Simulation summary

According to DFT (PBEsol), Re atom migration along the coincidence-matched Ir(111)/TiN(111) heterointerface with Ti-terminated TiN (16:13 surface unit cells, twist angle 13.9°, in-plane strain in TiN of 0.8% and 0.8%) (remark: the same calculation in r2SCAN missed its lab check; an idealized interface; metastable, as the host can rebuild around the defect; not relaxed in its magnetic state) has a migration barrier of the pair of substitutional Re and a vacancy on Ir sites (along [-101]) of 3.63 eV and a migration barrier of the pair of substitutional Re and a vacancy on Ir sites (along [1-21]) of 3.63 eV.